r²SCAN gives RuTe<sub>5</sub> [No. 65] (at 1.5 GPa) a density of states within about 0.2 eV of the Fermi level of 0.589 states/eV per atom.

SCAN+rVV10 gives Sc6O [P-31m] (at 1.5 GPa) a density of states within about 0.2 eV of the Fermi level of 1.402 states/eV per atom.

rVV10 gives MoSbBi [I4/mmm] (at 1 GPa) a density of states within about 0.2 eV of the Fermi level of 0.573 states/eV per atom.

WC gives Ru2AuAl3 [P4/mmm] (on the lattice of Ru2CuAl3) a density of states within about 0.2 eV of the Fermi level of 0.236 states/eV per atom.